DFT-PBE gives TiMoN (space group I-4m2) a density of states within about 0.2 eV of the Fermi level of 0.566 states/eV per atom.
PW91 predicts that Hg2AsBr (space group R3m) (on the lattice of Hg2AsCl) has a density of states within about 0.2 eV of the Fermi level of 0.103 states/eV per atom.
DFT-PBEsol gives Hg2SSe (space group P4/nmm) a density of states within about 0.2 eV of the Fermi level of 0.510 states/eV per atom.
DFT-PBE gives InAlPSb (space group Pmm2, orthorhombic) (at 2 GPa) a density of states within about 0.2 eV of the Fermi level of 0.357 states/eV per atom.
rev-vdW-DF2 gives MoPtSe<sub>4</sub> (space group P-6m2, hexagonal) a density of states within about 0.2 eV of the Fermi level of 0.524 states/eV per atom.
DFT-PBEsol predicts that Al<sub>3</sub>Sn (space group Pm-3n, cubic) (remark: doubtful) has a density of states within about 0.2 eV of the Fermi level of 0.590 states/eV per atom.
DFT-PBEsol predicts that TiNiAl<sub>2</sub> (space group I4/mmm, tetragonal) (uniaxial strain ∥ [001]: +3%) has a density of states within about 0.2 eV of the Fermi level of 1.058 states/eV per atom, a mean Fermi velocity of 2.048 10⁵ m/s and a largest spin moment on one atom of 0.006 μB.
DFT-PBE gives SrCuZnGe<sub>2</sub> (space group I-4m2, tetragonal) ((001) plane strained biaxially by +0.75%) a density of states within about 0.2 eV of the Fermi level of 0.253 states/eV per atom, an energy relative to the unstrained cell of 0.885 meV/atom and a mean in-plane stress, positive in tension of 0.869 GPa.
DFT-r2SCAN gives HfN (space group P6<sub>3</sub>/mmc, hexagonal) (uniaxial strain ∥ [0001]: -1.6%) a density of states within about 0.2 eV of the Fermi level of 0.224 states/eV per atom, an energy relative to the unstrained cell of 5.532 meV/atom and a uniaxial stress, positive in tension of -9.293 GPa.
WC gives SnMoN<sub>2</sub>Br<sub>2</sub> (space group P-6m2, hexagonal) (remark: doubtful) a density of states within about 0.2 eV of the Fermi level of 0.213 states/eV per atom and a largest spin moment on one atom of 1.105 μB.
rev-vdW-DF2 predicts that Ag3As (space group Pmm2) (-2% biaxial strain in the (001) plane) has a density of states within about 0.2 eV of the Fermi level of 0.304 states/eV per atom, a mean Fermi velocity of 7.692 10⁵ m/s, an energy relative to the unstrained cell of 4.300 meV/atom and a mean in-plane stress, positive in tension of -2.068 GPa.
DFT-PBE gives Ni<sub>3</sub>PdGe<sub>4</sub> (space group Pm, monoclinic) (+3% [001]/[010] shear strain) a density of states within about 0.2 eV of the Fermi level of 0.357 states/eV per atom, an energy relative to the unstrained cell of 2.506 meV/atom and a shear stress of 1.784 GPa.
RPBE gives TiNbSiGe (space group Pmm2, orthorhombic) ((001) plane strained biaxially by -2%) a density of states within about 0.2 eV of the Fermi level of 0.528 states/eV per atom.
DFT-PBE predicts that Cu<sub>6</sub>InSn (space group P4/mmm, tetragonal) ((001) plane strained biaxially by +1%) has a density of states within about 0.2 eV of the Fermi level of 0.306 states/eV per atom and a mean in-plane stress, positive in tension of 1.363 GPa.
WC predicts that Pd<sub>4</sub>SiGe<sub>3</sub> (space group I4mm, tetragonal) (uniaxial strain ∥ [100]: -1.6%) has a density of states within about 0.2 eV of the Fermi level of 0.269 states/eV per atom, an energy relative to the unstrained cell of 2.569 meV/atom and a uniaxial stress, positive in tension of -3.556 GPa.
rSCAN predicts that CrP (space group P6<sub>3</sub>/mmc, hexagonal) has a density of states within about 0.2 eV of the Fermi level of 0.528 states/eV per atom and a mean Fermi velocity of 3.896 10⁵ m/s.